Calculated properties

formula & symmetry & system & functional & result & measured \\
\hline
pyrite-type SiP2 & Pa-3 & (001) surface, 5.7 Å film & PBEsol & computed bandgap energy 0.00 eV & bulk SiP2 (phase not stated): band gap = 2.0 eV \\
HfTiS4 & Pc & - & PET-OMat-S (machine-learned potential) & lowest Γ-point phonon frequency excluding acoustic modes (imaginary reported as negative) 77.59 cm⁻¹ & - \\
Mo$_2$W & No. 12 & - & SevenNet-l3i5 (machine-learned potential) & atomic volume 16.1 Å3/atom & - \\
HfZrTiN3 & Imm2 & neutral Ti-on-Hf antisite, 30-atom cell & r²SCAN & average outward displacement of the defect's nearest neighbors -0.012 Å; maximum host-atom displacement 0.086 Å & - \\
Cd$_3$S$_2$Se & No. 8 & neutral selenium vacancy (site 1 of 2), periodic cell with 36 atoms & HSE03 & computed widest DOS gap near the Fermi level E$_F$ 2.312 eV; computed E$_{LUMO}$ − E$_{HOMO}$ 2.312 eV & - \\
CdScMgSr & - & (110) film, roughly 8 angstroms thick & MS2 & electronic DOS in a window of about ±0.2 eV centered on the Fermi energy 1.104 states/eV per atom & - \\
Hf3CN2 & Immm & (001) surface, 9.6 Å film & LDA & electronic DOS in a window of about ±0.2 eV centered on the Fermi energy 0.404 states/eV per atom & - \\
Ag$_3$Cl$_2$F & No. 139 & - & PBE & Debye temperature Θ$_D$ from the average sound velocity 136.0 K & - \\